* polar orthorhombic (Pca21) HfO$_{2}$ with Fe on 6.25% of the cation sites and compensating vacancies on 1.56% of the O sites, stress-free, one quasi-random Hf30Fe2O63 cell: r2SCAN+rVV10 effective coordination number of Fe 5.4, mean interatomic distance from Fe to its bonded neighbors 2.044 Å, effective coordination number of Hf 6.7, mean interatomic distance from Hf to its bonded neighbors 2.126 Å, effective coordination number of O 3.4, mean interatomic distance from O to its bonded neighbors 2.121 Å
* P42/nmc-phase HfO$_{2}$ whose cation sites are 12.5% Fe and whose O sites are 3.12% vacant, the vacancies compensating the dopant, stress-free, one quasi-random Hf28Fe4O62 cell: r2SCAN+rVV10 (remark: the tetragonal cell is distorted, and is tetragonal only on average) effective coordination number of Fe 4.4, mean interatomic distance from Fe to its bonded neighbors 1.948 Å, effective coordination number of Hf 6.7, mean interatomic distance from Hf to its bonded neighbors 2.130 Å, effective coordination number of O 3.3, mean interatomic distance from O to its bonded neighbors 2.109 Å
* Hf$_{0.5}$Zr$_{0.5}$O$_{2}$:Fe (12.5 cat%) in the monoclinic P21/c phase with compensating V_O on 3.12% of sites, stress-free, one quasi-random Hf14Zr14Fe4O62 cell: r2SCAN+rVV10 effective coordination number of Fe 5.1, mean interatomic distance from Fe to its bonded neighbors 1.995 Å, effective coordination number of Hf 6.6, mean interatomic distance from Hf to its bonded neighbors 2.120 Å, effective coordination number of Zr 6.5, mean interatomic distance from Zr to its bonded neighbors 2.126 Å